Simulation summary

Within HSE06, a (11-20) slab of Sr<sub>2</sub>CoCuP<sub>2</sub> (P-6m2, No. 187) (7.8 Å film) is found to have a conduction band minimum below the vacuum level of 2.25 eV.

A (11-20) slab of HgGeSe (P3m1, No. 156) (3.9 Å film) was studied in WC, where its conduction band minimum below the vacuum level equals 3.84 eV.

Within LDA, a (110) slab of KBaSb (F-43m, No. 216) (11.5 Å film) is found to have a conduction band minimum below the vacuum level of 2.50 eV.

A two-dimensional (2D) nanosheet of Mo<sub>2</sub>SSe<sub>2</sub>Te (Cm, No. 8) (2 layers) was studied in LDA (remark: doubtful), where its conduction band minimum below the vacuum level equals 4.20 eV.

A (100) slab of RbKCaH<sub>4</sub> (I4mm, No. 107) (11.0 Å film) was studied in PBEsol, where its conduction band minimum below the vacuum level equals 0.97 eV.

A (11-20) slab of BaSrSeTe (R3m, No. 160) (7.0 Å film) was studied in PBEsol+D3(BJ), where its conduction band minimum below the vacuum level equals 2.68 eV.

Within r2SCAN+D3(BJ)-ATM, a sheet of HfZrS2Se2 (P21/m) (4 layers) (remark: doubtful: the k-points may have missed a band edge, or a crossing of bands) is found to have a conduction band minimum below the vacuum level of 5.19 eV.

Within HSE06, a (11-20) slab of RbCeSe<sub>2</sub> (R-3m, No. 166) (4.3 Å film) is found to have a conduction band minimum below the vacuum level of 1.88 eV.

The (100) surface of BeHgS2 (Pmn21) (7.4 Å film) was studied in PBEsol, where its conduction band minimum below the vacuum level equals 4.15 eV.

Within r²SCAN, a (10-10) slab of Ti<sub>2</sub>SnO<sub>6</sub> (P-31m, No. 162) (13.0 Å film) is found to have a conduction band minimum below the vacuum level of 4.69 eV.

A (11-20) slab of Sr<sub>2</sub>Au<sub>2</sub>PAs (P-6m2, No. 187) (4.4 Å film) was studied in PBEsol, where its conduction band minimum below the vacuum level equals 2.94 eV.

Within r2SCAN+D3(BJ), a sheet of B2S2O9 (C2) (3 layers) is found to have a conduction band minimum below the vacuum level of 2.08 eV.

Within HSE06, a (11-20) slab of CaZnPH (R-3m, No. 166) (4.0 Å film) is found to have a conduction band minimum below the vacuum level of 2.14 eV.

A (100) slab of LiAuS<sub>2</sub> (C2/m, No. 12) (13.4 Å film) was studied in AM05, where its conduction band minimum below the vacuum level equals 5.52 eV.

A (11-20) slab of In<sub>3</sub>GaP<sub>2</sub>Sb<sub>2</sub> (R3m, No. 160) (8.6 Å film) was studied in r2SCAN+D3(BJ)-ATM, where its conduction band minimum below the vacuum level equals 3.79 eV.

Within r2SCAN+D4, a (110) slab of Ba<sub>2</sub>MgSeO<sub>6</sub> (Fm-3m, No. 225) (5.6 Å film) is found to have a conduction band minimum below the vacuum level of 3.58 eV.

Within r²SCAN, a (010) slab of GaAlS<sub>3</sub> (Pnma, No. 62) (3.6 Å film) is found to have a conduction band minimum below the vacuum level of 3.71 eV.

The (11-20) surface of ZnHfN2 (R-3m) (6.6 Å film) was studied in vdW-DF3-opt1, where its conduction band minimum below the vacuum level equals 2.97 eV.

Within LDA, the (10-10) surface of CsKNa2Te2 (P-3m1) (18.5 Å film) is found to have a conduction band minimum below the vacuum level of 3.04 eV.

Within r2SCAN+rVV10, a sheet of Ga2TeSe (C2/m) (3 layers) is found to have a conduction band minimum below the vacuum level of 4.07 eV.

Within HSEsol, a (11-20) slab of RbLaSe<sub>2</sub> (R-3m, No. 166) (13.2 Å film) is found to have a conduction band minimum below the vacuum level of 2.05 eV.

A (010) slab of CaAl<sub>2</sub>O<sub>4</sub> (P2<sub>1</sub>/m, No. 11) (7.5 Å film) was studied in HSEsol, where its conduction band minimum below the vacuum level equals 1.05 eV.

Within r²SCAN, a neutral S vacancy (next to 2 Ti and 1 Zr) in a sheet of Zr2TiS6 (27-atom cell) is found to have a conduction band minimum below the vacuum level of 5.25 eV.

Within r2SCAN+D4, the (0001) surface of trigonal Na3InCl6 (P-31c) (6.2 Å film) is found to have a conduction band minimum below the vacuum level of 2.43 eV.

Within TM, a two-dimensional (2D) nanosheet of Hf<sub>2</sub>SnS<sub>6</sub> (P-31m, No. 162) (1 layer) is found to have a conduction band minimum below the vacuum level of 5.67 eV.

The (010) surface of Na2HgF4 (C2/m) (5.1 Å film) was studied in BEEF-vdW, where its conduction band minimum below the vacuum level equals 4.27 eV.

Within PBEsol, a (10-11) slab of Li<sub>2</sub>TeF<sub>6</sub> (P-31m, No. 162) (9.6 Å film) is found to have a conduction band minimum below the vacuum level of 3.05 eV.

A (001) film of NiGaO3 (about 9 Å thick ({0001} on the underlying hexagonal axes), with Al for the outermost Ga) was studied in r²SCAN, where its conduction band minimum below the vacuum level equals 5.17 eV.

Within LDA, a (110) slab of Mg<sub>2</sub>ZnS<sub>2</sub>Se (Cmc2<sub>1</sub>, No. 36) (12.0 Å film) is found to have a conduction band minimum below the vacuum level of 3.69 eV.

Within r²SCAN, the (100) surface of BaGeO3 (P212121) (9.1 Å film) is found to have a conduction band minimum below the vacuum level of 1.36 eV.

A two-dimensional (2D) nanosheet of CdI<sub>2</sub> (P-3m1, No. 164) (4 layers) was studied in PBEsol+D3(BJ), where its conduction band minimum below the vacuum level equals 4.04 eV.

A (110) slab of K<sub>5</sub>AuCl<sub>4</sub> (C2/m, No. 12) (12.6 Å film) was studied in HSE06, where its conduction band minimum below the vacuum level equals 1.41 eV.